Calculated properties

formula	symmetry	case	theory	remark	result
tetragonal Li<sub>2</sub>PdF<sub>6</sub>	P4<sub>2</sub>/mnm	at 300 K	r2SCAN	-	median mean free path Λ of thermal energy carriers 10 nm; median phonon group velocity (heat-carrying modes) 2.5 km s⁻¹; median lifetime of heat-carrying phonons 3.6 ps
Mn6SbO12	R-3	at 600 K	r2SCAN+U	metallic, and in good metals electrons carry most of the heat; the lattice part leaves out scattering by electrons, so may be too high	a-axis lattice thermal conductivity of a single 100 nm grain 2.0 W/mK; intragrain lattice thermal conductivity along b for a grain size of 100 nm 2.0 W/mK; single-grain lattice thermal conductivity κ<sub>l</sub> (c axis, 100 nm grain) 1.6 W/mK
tetragonal Ca<sub>4</sub>AsPO	I4mm	n-type conduction	HSE06 with spin–orbit coupling	-	S (900 K, doping 1e+18 cm⁻³) -513 μV K⁻¹; S (900 K, doping 1e+19 cm⁻³) -317 μV K⁻¹; S (900 K, doping 1e+20 cm⁻³) -143 μV K⁻¹
V2Fe3Ge2	R3m	-	r2SCAN	without LO-TO splitting	ω<sub>max</sub>(Γ) 330 1/cm